Calculated properties

[MACE-MPA-0 (machine-learned potential)] Lu4SbSe3 (space group #139) (remark: without LO-TO splitting): highest zone-center phonon frequency = 192 cm⁻¹
[HSE06+D3(BJ)] C6HBr2N3O6 (space group C2), at 3 GPa (remark: without LO-TO splitting): highest zone-center phonon frequency = 3279 cm⁻¹
[PET-OMat-S+D3(BJ) (machine-learned potential)] S6SnVZr (space group #156) (remark: without LO-TO splitting): highest zone-center phonon frequency = 374 cm⁻¹
[DFT-PBEsol] BeCu2GeO4 (space group I-4) (remark: without LO-TO splitting): highest zone-center phonon frequency = 723 cm⁻¹
[DFT-r2SCAN] NaLiNb2S4 (space group P-3m1) (remark: without LO-TO splitting): highest zone-center phonon frequency = 432 cm⁻¹
[PET-MAD-S 1.6+D3(BJ) (machine-learned potential)] C11H15CuCl2N2O2 (space group #1) (remark: without LO-TO splitting): highest zone-center phonon frequency = 3531 cm⁻¹
[PET-OMat-S (machine-learned potential)] Ga5In3N7Sb (space group #6) (remark: without LO-TO splitting): highest zone-center phonon frequency = 726 cm⁻¹
[SevenNet-0 (machine-learned potential)] C4Cr4NW (space group #166) (remark: without LO-TO splitting): highest zone-center phonon frequency = 604 cm⁻¹
[PET-OMat-S (machine-learned potential)] Si2Y (space group #141), fixed USi2 cell (remark: without LO-TO splitting): highest zone-center phonon frequency = 470 cm⁻¹
[rVV10] C7H3F2Bi (space group #11) (remark: without LO-TO splitting): highest zone-center phonon frequency = 3169 cm⁻¹
[PET-OMAD-S+D3(BJ) (machine-learned potential)] C28H20F4N6 (space group #11) (remark: without LO-TO splitting): highest zone-center phonon frequency = 3281 cm⁻¹
[MACE-MPA-0 (machine-learned potential)] In2Ru (space group #70) (remark: without LO-TO splitting): highest zone-center phonon frequency = 176 cm⁻¹